{"compound": "AlClI/θ-CuAl2(001) (Al-terminated)", "method": "RPBE//rev-vdW-DF2", "remark": "the same calculation in rev-vdW-DF2 missed its lab check", "E_f (vs. Al(s), HCl(g), HI(g), H2(g)) [eV]": -2.64}
{"compound": "gaseous ZnF(acac)", "system": "name: (acetylacetonato)fluorozinc", "method": "binary-encounter-Bethe (BEB) theory on Hartree-Fock orbitals with an ωB97M-V threshold", "remark": "not checked against measurements", "kiz (Maxwellian, Te = 2 eV) [m³/s]": 2.3e-16, "kiz (Maxwellian, Te = 3 eV) [m³/s]": 1.9e-15, "kiz (Maxwellian, Te = 5 eV) [m³/s]": 1.4e-14, "kiz (Maxwellian, Te = 10 eV) [m³/s]": 8.6e-14}
{"compound": "electron-induced loss of a singly charged oxygen cation from gas-phase ReO2Cl2 leaving neutral ReOCl2 and 2 free electrons", "method": "r²SCAN-D4//ωB97X-D3(BJ)", "remark": "not checked against measurements", "Eth (thermochemical, 0 K) [eV]": 19.75}
{"compound": "single W adatom on the Cu(111) surface alloy with 25 at.% In in the outermost layer", "method": "transition-state theory on PBEsol with r²SCAN+rVV10's prefactor", "remark": "not checked against measurements; the adatom is metastable, as it's lower once it enters or rearranges the surface; functionals disagree on its spin; the added element's arrangement is assumed", "rate constant k_hop(25 °C) per path, easiest direction [s⁻¹]": 0.23, "rate constant k_hop(100 °C) per path, easiest direction [s⁻¹]": 90, "rate constant k_hop(250 °C) per path, easiest direction [s⁻¹]": 81000, "rate constant k_hop(400 °C) per path, easiest direction [s⁻¹]": 3.5e+06}
{"compound": "alpha-quartz SiO2", "system": "complex formed by the H interstitial and a Hf-on-Si substitution (H_i–Hf_Si), charge 0, spin 1/2, about C1 symmetry, nucleus: Hf with 4 O at 1.91 to 1.93 Å and 1 H at 2.34 Å, part of the defect, 2.34 Å from the atom with the most spin", "method": "r²SCAN on HSE06 geometries", "remark": "this charge is never the stable one", "net unpaired spin inside the atomic Voronoi polyhedron [electrons]": 0.007}
{"compound": "the aqueous conversion of [Fe(C3H7NO2)(OH)(H2O)4]²⁺ (octahedral, sextet, ligand bound by 1 carboxyl O, protonated at amine N) to [Fe(C3H7NO2)(OH)(H2O)3]²⁺ (octahedral, sextet, ligand bound by 2 carboxyl O, protonated at amine N)", "system": "balanced by liquid water; ligand, in any protonation state: L-alaninate", "method": "LC-ωPBE-D3(BJ)/SMD//B3LYP-D4 with no outer waters", "remark": "not checked against measurements", "standard ΔG at 25 °C [kJ/mol]": 3.5}
{"compound": "intermediate in the aqueous cleavage of the Si-O bond of Si(OH)3-OSiH3 (a cluster model of SiO2) by acid hydrolysis with H3O⁺", "system": "3 further explicit waters, etchant at 1 mol/L, associative path; at this point: adduct", "method": "ωB97M-V/SMD//B3LYP-D4", "WBI(Si–O_leaving)": 0.42, "charge of the central Si in Knizia's intrinsic atomic orbital scheme [e]": 1.89, "IAO charge on the leaving O [e]": -0.85}
{"compound": "H–Ca pair (neutral atoms, isolated)", "system": "in the lowest electronic state located", "method": "scalar-relativistic r²SCAN", "highest occupied molecular orbital energy at a separation of 0.6 Å [eV]": -3.40, "highest occupied molecular orbital energy at a separation of 0.7 Å [eV]": -3.13, "highest occupied molecular orbital energy at a separation of 0.8 Å [eV]": -3.36, "highest occupied molecular orbital energy at a separation of 0.9 Å [eV]": -3.20, "highest occupied molecular orbital energy at a separation of 1 Å [eV]": -3.08, "highest occupied molecular orbital energy at a separation of 1.1 Å [eV]": -3.03}
{"compound": "amorphous HfO2 with 6.7 OH per nm²", "system": "tetrakis(ethylmethylamido)hafnium adsorbed on a full inhibitor layer of trimethoxy(propyl)silane (bound by Si(nPr)(OMe)3 + H* → SiC5H13O2* + CH4O; 2.5 per nm²), less one molecule per cell,, 1.19 nm² cell", "method": "transition-state theory on rev-vdW-DF2//r²SCAN+rVV10", "remark": "not checked against measurements; crowded by its periodic images; one patch of a glass that a learned potential made; with estimated vibrations", "log10 of the rate coefficient for molecular desorption in s⁻¹ at 150 °C": 11.3}
{"compound": "Pt", "space_group": "Fm-3m", "system": "(111) lamella of four hexagonal-stacked layers, both interfaces combined", "method": "r2SCAN", "remark": "rough", "dilatation normal to the fault plane [Å]": 0.19}
{"compound": "Ir(111)-(2×2) with 0.25 ML of O in fcc sites", "system": "O atom (bonded to O, and to Ir of the surface) of intact adsorbed O3, areal coverage of 0.98 per square nanometer", "method": "r²SCAN on r²SCAN+rVV10 geometries", "remark": "at best metastable, as a reacted form is lower", "net Bader charge of the oxygen atom in the ground state [e]": -0.38, "net Bader charge of the core-ionized oxygen atom, core-hole charge included [e]": -0.30, "ΔN_Bader of the adsorbate (core-hole state minus ground state, overestimates charge transfer)": 0.82}
{"compound": "amorphous InGaZnO4", "system": "Ga atom (bonded to 4 O; 3.29 Å from the defect) at an O vacancy (charge 0; the missing O was bonded to 2 In, 1 Ga and 1 Zn; nearest metals In at 1.8 Å, Zn at 1.9 Å, Ga at 2.2 Å, In at 2.7 Å and Zn at 3.2 Å)", "method": "LAK on r²SCAN geometries", "remark": "such values missed their lab check; a learned potential made the glass", "gallium-71 quadrupolar coupling C_Q [MHz]": 20.9}
{"compound": "4H-SiC", "space_group": "P63mc", "system": "Fe interstitial (Fe_i), 4H structure, spin-3/2 center with net charge +1 and roughly trigonal (C_3v) symmetry", "method": "DD-PBE0 on HSE06 geometries", "total net spin on carbon atoms [electrons]": 0.32, "total net spin on iron atoms [electrons]": 2.50, "total net spin on silicon atoms [electrons]": 0.17}
{"compound": "a free-standing (001) film of 6 cation layers cut from θ (C2/m) Al2O3", "system": "indexed on a 11.8 × 2.9 × 5.6 Å cell, bare", "method": "HSE06 on r²SCAN+rVV10 geometries", "remark": "not checked against measurements", "energy of the crystal that it was cut from relative to the bulk α (corundum, R-3c) phase [meV per cation]": 44.9}
{"compound": "gas-phase reaction Ir(EtCp)(C2H4)2 + NH3 → Ir(NH2)(C2H4)2 + EtCpH", "method": "CCSD(T)//PBE0-D3(BJ)", "remark": "not checked against measurements", "ΔrH(298 K) [kJ/mol]": 228.3}
{"compound": "amorphous indium gallium zinc oxide with an atomic ratio of In:Ga:Zn = 1:3:2", "system": "Ga atom (bonded to 4 O; 2.31 Å from the defect) at an O vacancy holding one H (charge +1; as H on metal; the missing O was bonded to 1 In and 3 Ga; nearest metals Ga at 1.6 Å, Ga at 2.3 Å, In at 2.4 Å, Ga at 2.5 Å and Ga at 3.1 Å)", "method": "r2SCAN", "remark": "not checked against measurements; a learned potential made the glass; without the cell's charged background, about 0.2 eV higher per unit of positive charge; with the core hole its sign may differ", "initial-state ΔBE(Ga 1s) vs. the Ga mean in the defect-free film [eV]": 0.37, "defect-induced initial-state shift in the Ga 1s binding energy of the same atom [eV]": 0.43}
{"compound": "the gas-phase ion-pair formation e⁻ + InH2(NiPr2) → InH(NiPr2)⁺ + H⁻ + e⁻", "method": "r²SCAN-D4//ωB97X-D3(BJ)", "remark": "not checked against measurements", "Eth (thermochemical, 0 K) [eV]": 8.08}
{"compound": "hydroxylated (-111) surface of monoclinic ZrO2, with 4.5 bridging OH groups per nm²", "system": "reaction C3H9Si* + H2O → C3H10OSi + H* at a full inhibitor layer of (dimethylamino)trimethylsilane (bound by SiMe3(NMe2) + H* → SiC3H9* + C2H7N; 3.0 per nm²), cell footprint 1.33 nm²", "method": "r²SCAN+rVV10", "Si–O separation at the saddle point for the bond that forms [Å]": 2.23, "H–O separation at the saddle point for the bond that forms [Å]": 0.98, "dTS(O–H) of the bond cleaved in the reaction [Å]": 2.25, "dTS(Si–O) of the bond cleaved in the reaction [Å]": 1.80, "lower bound on the imaginary frequency of the transition state [cm-1]": 180}
{"compound": "gaseous TiF2(NMe2)", "system": "name: (dimethylamido)difluorotitanium", "method": "ωB97M-V//ωB97X-D3(BJ)", "remark": "a ground state's spin is unsure", "weight of Ti-centered 3d orbitals in the relaxed anion's excess-electron orbital [%]": 91, "excess-electron MO fraction outside the free atoms' occupied AO shells (optimized anion) [%]": 5, "root-mean-square radius of the excess electron's orbital at the optimized anion geometry [Å]": 1.1}
{"compound": "free-standing (01-11) film of 4 cation layers cut from hexagonal (P-3m1) La2O3", "system": "indexed with a = 3.9 Å, b = 3.9 Å, c = 6.1 Å, no adsorbates", "method": "r²SCAN+rVV10", "remark": "not checked against measurements", "mean effective coordination number CN_eff for cation plane 1 from the top surface and its counterpart from the bottom surface": 5.0, "mean effective coordination number CN_eff for cation plane 2 from the top surface and its counterpart from the bottom surface": 5.9}
{"compound": "MoBr4", "space_group": "C2/m", "method": "r²SCAN+rVV10//rev-vdW-DF2", "remark": "not checked against measurements; open d shells are described poorly without a U", "ΔGf(200 °C) from Mo(s) and Br2(g, 1 bar), harmonic approximation [eV atom⁻¹]": -0.554, "ΔGf(300 °C) from Mo(s) and Br2(g, 1 bar), harmonic approximation [eV atom⁻¹]": -0.490, "ΔGf(400 °C) from Mo(s) and Br2(g, 1 bar), harmonic approximation [eV atom⁻¹]": -0.427}
{"compound": "beta-Si3N4", "space_group": "P63/m", "system": "complex formed by the O interstitial and a Si-site vacancy (O_i–V_Si), charge -3, Cs symmetry, atom: the defect's O, with 1 N as neighbours", "method": "r2SCAN", "remark": "the defect has a further local mode, which wasn't calculated", "largest wavenumber from the one-atom partial Hessian (rest of the lattice frozen) [cm-1]": 799, "Einstein wavenumber along the intermediate principal axis (all other atoms fixed) [cm-1]": 288, "Einstein-oscillator wavenumber ν̃_E for one atom vibrating along its axis of smallest force constant in an otherwise rigid lattice [cm-1]": 183}
{"compound": "amorphous indium gallium zinc oxide with an atomic ratio of In:Ga:Zn = 1:1:2", "system": "O atom (bonded to 2 In and 2 Zn; 2.73 Å from the defect) at an O vacancy holding two H (charge +2; as one H on metal and a hydroxyl; the missing O was bonded to 1 In, 1 Ga and 2 Zn; nearest metals In at 2.0 Å, Zn at 2.2 Å, Zn at 2.4 Å, Ga at 2.6 Å and Zn at 3.5 Å)", "method": "r2SCAN", "remark": "not checked against measurements; a learned potential made the glass; includes a lasting rearrangement of the glass; without the cell's charged background, about 0.2 eV higher per unit of positive charge; with the core hole its sign may differ", "initial-state ΔBE(O 1s) vs. the O mean in the defect-free film [eV]": 0.25, "defect-induced initial-state shift in the O 1s binding energy of the same atom [eV]": 0.01}
{"compound": "perovskite (SrTiO3)_4 containing 1 substitutional Ba at Sr positions", "system": "(110) film clamped to the lattice of SrRuO3, space group Pm, pseudocubic axes a ≤ b, single domain at 0 K and fixed strain", "method": "PBEsol", "remark": "the same calculation in r2SCAN+rVV10 missed its lab check; functionals give different space groups; for one orientation of the dopants; seems to include a switch that may be irreversible; the cell is polar, so this may be a frozen ferroelectric's response; r2SCAN+rVV10 missed a lab check of how strain shifts anatase's soft mode; omits the quantum motion that keeps real SrTiO3 non-polar", "through-thickness polarization induced by a 1 MV/cm field (polarity with the stronger response) [μC cm⁻²]": 53.48, "capacitive energy density at 1 MV/cm (E ⊥ film plane, softer bias direction) [J/cm³]": 2.73}